crystal	method	result
film of bcc niobium(110) on orthorhombic TaVO<sub>5</sub>(100)	r2SCAN+rVV10	minimum distance across the interface d<sub>min</sub> 2.05 Å; interface dipole Δ -1.39 eV
film of cubic cobalt disilicide (110) on cubic cadmium telluride (110)	r2SCAN+rVV10	minimum distance across the interface d<sub>min</sub> 2.53 Å; interface dipole Δ 0.447 eV
film of trigonal zirconium ditelluride (0001) on cubic cesium lead chloride (100)	r2SCAN+rVV10	minimum distance across the interface d<sub>min</sub> 3.41 Å; interface dipole Δ -0.00418 eV
film of fcc silver(110) on orthorhombic strontium pyrotantalate (010)	r2SCAN+rVV10	minimum distance across the interface d<sub>min</sub> 2.45 Å; interface dipole Δ 0.676 eV
film of bcc molybdenum(110) on hexagonal beryllium oxide (11-20)	r2SCAN+rVV10	minimum distance across the interface d<sub>min</sub> 2.25 Å; interface dipole Δ 0.963 eV
Fm-3m TiC(100) on F-43m ZnTe(100)	r2SCAN+rVV10	minimum distance across the interface d<sub>min</sub> 2.03 Å; interface dipole Δ -0.427 eV
film of cubic MgSe<sub>2</sub>(100) on cubic silicon(111)	r2SCAN+rVV10	minimum distance across the interface d<sub>min</sub> 2.27 Å
film of titanium disilicide (010) (Cmcm) on tetragonal barium tungstate (001)	r2SCAN+rVV10	minimum distance across the interface d<sub>min</sub> 1.93 Å; interface dipole Δ 0.382 eV
film of cubic titanium nitride (100) on orthorhombic beryllium silicon nitride (100)	r2SCAN+rVV10	minimum distance across the interface d<sub>min</sub> 1.80 Å; interface dipole Δ -1.68 eV
film of orthorhombic Ta<sub>5</sub>B<sub>6</sub>(010) on tetragonal dihafnium silicide (001)	r2SCAN+rVV10	minimum distance across the interface d<sub>min</sub> 2.33 Å
film of cubic niobium carbide (100) on olivine-type beryllium aluminate (010)	r2SCAN+rVV10	minimum distance across the interface d<sub>min</sub> 2.15 Å; interface dipole Δ -0.0781 eV
film of C49 zirconium disilicide (021) on hexagonal CaAgP(10-10)	r2SCAN+rVV10	minimum distance across the interface d<sub>min</sub> 2.23 Å; interface dipole Δ 1.37 eV
film of tetragonal Hf<sub>3</sub>Te<sub>2</sub>(001) on rhombohedral LaCuO<sub>2</sub>(01-12)	r2SCAN+rVV10	minimum distance across the interface d<sub>min</sub> 3.43 Å; interface dipole Δ 0.171 eV
Fm-3m TiN(100) on R-3m RbLuSe2(10-14)	r2SCAN+rVV10	minimum distance across the interface d<sub>min</sub> 2.35 Å; interface dipole Δ 0.00181 eV
Im-3m V(110) on F-43m ZnTe(110)	r2SCAN+rVV10	minimum distance across the interface d<sub>min</sub> 2.51 Å; interface dipole Δ 0.839 eV
film of hexagonal niobium gallium carbide (0001) on orthorhombic BaAu<sub>2</sub>P<sub>4</sub>(001)	r2SCAN+rVV10	minimum distance across the interface d<sub>min</sub> 2.48 Å
film of cubic ytterbium(110) on cubic zinc sulfide (110)	r2SCAN+rVV10	minimum distance across the interface d<sub>min</sub> 2.69 Å; interface dipole Δ -1.51 eV
film of cubic TiW(110) [bcc (110)] on zircon-type hafnium silicate (101)	r2SCAN+rVV10	minimum distance across the interface d<sub>min</sub> 2.07 Å; interface dipole Δ 2.33 eV
film of L12 NbIr<sub>3</sub>(100) on tetragonal KGa<sub>3</sub>(112)	r2SCAN+rVV10	minimum distance across the interface d<sub>min</sub> 2.47 Å; interface dipole Δ 1.43 eV
film of fcc platinum(100) on cubic lutetium oxide (110), fit 3	r2SCAN+rVV10	minimum distance across the interface d<sub>min</sub> 2.05 Å; interface dipole Δ 2.13 eV
film of tetragonal CoPt(101) on cubic SiC<sub>2</sub>N<sub>4</sub>(111)	r2SCAN+rVV10	minimum distance across the interface d<sub>min</sub> 1.99 Å
film of cubic ruthenium aluminide (111) on cubic barium fluoride (111)	r2SCAN+rVV10	minimum distance across the interface d<sub>min</sub> 2.13 Å; interface dipole Δ 1.91 eV
film of fcc gold(100) on orthorhombic Na<sub>2</sub>PtO<sub>2</sub>(010), fit 2	r2SCAN+rVV10	minimum distance across the interface d<sub>min</sub> 2.73 Å; interface dipole Δ 1.74 eV
film of fcc silver(100) on pyrite-type platinum diarsenide (100)	r2SCAN+rVV10	minimum distance across the interface d<sub>min</sub> 2.60 Å; interface dipole Δ -1.01 eV
P6/mmm YSi2(10-10) on P-4m2 AlInAs2(112) [zincblende (110)], fit 2	r2SCAN+rVV10	minimum distance across the interface d<sub>min</sub> 2.41 Å; interface dipole Δ 0.175 eV
film of CsCl-type thorium monotelluride (110) on fergusonite gadolinium niobate (010)	r2SCAN+rVV10	minimum distance across the interface d<sub>min</sub> 2.28 Å; interface dipole Δ -0.970 eV
P6222 NbGe2(10-10) on P-1 HfZrO4(101) [baddeleyite (-101)]	r2SCAN+rVV10	minimum distance across the interface d<sub>min</sub> 2.07 Å; interface dipole Δ 0.286 eV
film of apatite Ca<sub>5</sub>P<sub>3</sub>O<sub>12</sub>F(11-20) on cubic silicon(111)	r2SCAN+rVV10	minimum distance across the interface d<sub>min</sub> 1.74 Å
film of hexagonal dihafnium sulfide (0001) on rhombohedral KHoS<sub>2</sub>(0001), fit 3	r2SCAN+rVV10	minimum distance across the interface d<sub>min</sub> 3.00 Å; interface dipole Δ 3.90 eV
film of fcc platinum(100) on cubic potassium zinc fluoride (100)	r2SCAN+rVV10	minimum distance across the interface d<sub>min</sub> 2.58 Å; interface dipole Δ 0.103 eV
film of cubic FeNi<sub>3</sub>(100) on vacancy-ordered double perovskite cesium zirconium chloride (100)	r2SCAN+rVV10	minimum distance across the interface d<sub>min</sub> 2.39 Å; interface dipole Δ 1.58 eV
film of cubic titanium nitride (100) on hexagonal CaIn<sub>2</sub>P<sub>2</sub>(10-10), fit 2	r2SCAN+rVV10	minimum distance across the interface d<sub>min</sub> 2.48 Å; interface dipole Δ -0.677 eV